tetragonal In2GaAlTe4 [I-42m], (100) face, 4.1 Å film
functional: HISS
CBM depth below vacuum: 4.62 eV

Ti2GaC MAX phase [P63/mmc], Ge substituting for C, 1 in 8
functional: r2SCAN
unit-cell parameter a: 3.124 Å
c-axis length: 13.39 Å
average distance from the dopant site to its 6 nearest neighbors: 2.341 Å
volumetric strain based on volume per atom: 3.932 %

orthorhombic Mg5Zr2Ta2 [Immm]
functional: PET-OMAD-S (machine-learned potential)
polycrystalline shear wave velocity: 2.307 km s⁻¹
Debye temperature from elastic wave velocities: 277.7 K

monoclinic Sc2NO [C2/c], (001) face, 6.7 Å film
functional: MACE-MPA-0 (machine-learned potential)
surface energy γ: 1.11 J/m²

Sc4Ga2CN [P-3m1], neutral Ga-on-Sc antisite (next to 3 N), 32-atom cell
functional: r2SCAN
mean outward displacement of first-shell atoms from the defect site: 0.188 Å
displacement d_max of the most displaced host atom: 0.306 Å

TaAt4 [C2/m], Nb substituting for Ta, 12.5% Nb
functional: HSE06+D3
theoretical widest band gap in the vicinity of the Fermi level: 0.724 eV
theoretical energy separation between the highest filled and lowest empty states: 0.724 eV

rhombohedral ScInO3 [R3], Sn substitutional on In (SnIn) (site 1 of 2), 1 in 8
functional: r2SCAN
unit-cell parameter a: 5.469 Å
c-axis length: 14.87 Å
average distance from the dopant site to its 6 nearest neighbors: 2.104 Å
volumetric strain based on volume per atom: -0.466 %

cubic ScNi [Pm-3m], (110) face, 8.8 Å film
functional: MACE-MPA-0 (machine-learned potential)
surface energy γ: 1.11 J/m²

monoclinic Sr3Zn2Sn4 [C2/m], (110) face, 8.7 Å film
functional: LDA
remark: doubtful: it includes the strain energy of another functional's geometry
surface energy γ: 0.82 J/m²

trigonal CaMgIn [P31m], neutral Ca-on-Mg antisite defect (CaMg), 27-atom cell, from the pure elements
functional: r2SCAN
ΔEf: 0.12 eV

monoclinic Ta2Re5 [C2/m]
functional: HISS+SOC
electronic density of states near the Fermi level (within about 0.4 eV): 0.492 states/eV per atom

rhombohedral AgSnBi [R-3m], (11-20) face, 9.0 Å film
functional: r2SCAN
surface energy γ: 0.53 J/m²

rhombohedral In5Sn [R32], neutral In-site vacancy (VIn) (next to 10 In and 2 Sn), 24-atom cell
functional: PBEsol
mean outward displacement of first-shell atoms from the defect site: -0.067 Å
displacement d_max of the most displaced host atom: 0.112 Å

monoclinic NiSnTe4 [P2/m], neutral Te-site vacancy (VTe) (next to 2 Ni), 24-atom cell
functional: LDA
electronic density of states near the Fermi level (within about 0.4 eV): 0.520 states/eV per atom

tetragonal Y4SiGeS2 [I-4m2], (100) face, 5.6 Å film
functional: optB88-vdW
electronic density of states near the Fermi level (within about 0.2 eV): 0.105 states/eV per atom

orthorhombic dibarium silicide (Ba2Si) [Pnma]
functional: r2SCAN
average volume per atom: 38.6 Å3/atom

KNi2Sb2P2 [Immm]
functional: MACE-MPA-0 (machine-learned potential)
ΔHf: -0.25 eV atom⁻¹

orthorhombic Ca4Al3Si [Pmm2], neutral interstitial Al (Al(i)), 32-atom cell
functional: LDA
electronic density of states near the Fermi level (within about 0.4 eV): 0.577 states/eV per atom

LaAlTa2O8 [P2]
functional: PBEsol
average volume per atom: 12.0 Å3/atom

monoclinic Rb2BaO2 [C2/m], N substitutional on O (NO), 1 in 14
functional: HSE06
remark: doubtful: it includes the strain energy of another functional's geometry
substitution energy: 4.77 eV

tetragonal VCo3Si5 [I-4m2], Pd substitutional on Co (Pd(Co)) (next to 8 Si), 1 in 12
functional: AM05
electronic density of states near the Fermi level (within about 0.4 eV): 0.320 states/eV per atom

tetragonal Rb5NaO2Te [P4/mmm], neutral Rb-site vacancy (VRb) (12-fold site), 36-atom cell, from the pure elements
functional: r2SCAN
ΔEf: 2.20 eV

Ca10LiIn [P-1]
functional: HISS
average volume per atom: 40.1 Å3/atom

rhombohedral SrBi2TiO6 [R3], Ge substitutional on Bi (GeBi) (6-fold site), 1 in 6
functional: r²SCAN+D3(BJ)
total spin magnetic moment of the cell: 1 μB
highest spin moment of any atom: 0.175 μB

rhombohedral Sr2PtAl [R3m], (11-20) face, 6.5 Å film
functional: optB88-vdW
workfunction: 2.97 eV

monoclinic Ti5Ta3C4 [Cm], Si substitutional on C (SiC) (next to 2 Ta and 4 Ti), 1 in 8
functional: MS1
electronic density of states near the Fermi level (within about 0.4 eV): 0.618 states/eV per atom

tetragonal Ti4SnTe8 [I-4m2], neutral Ti-on-Te antisite defect (TiTe) (3-fold site), 26-atom cell, from the pure elements
functional: r2SCAN
ΔEf: 3.09 eV

Mg4PdAu2, (0001) thin film, about 15 Å thick (on the ordered crystal's own axes), with Al for the outermost Mg
functional: rev-vdW-DF2
workfunction: 4.54 eV

Pt2Cu, (001) thin film, about 11 Å thick, with Ni for the outermost Pt
functional: PBEsol+DMFT
largest persistent d-electron local moment in the paramagnet: 0.938 μB
maximum equal-time d-shell moment: 1.051 μB

orthorhombic EuCoO3 [Pnma], (001) face, 10.5 Å film
functional: HSE06
total magnetic moment per atom: 1.40 Bohr magnetons per atom

trigonal Sc3Si5 [P31m], neutral Si-site vacancy (VSi) (6-fold site), 24-atom cell
functional: r2SCAN
electronic density of states near the Fermi level (within about 0.4 eV): 0.335 states/eV per atom

CaIrP [I41md]
functional: PBEsol
ΔHf: -0.94 eV atom⁻¹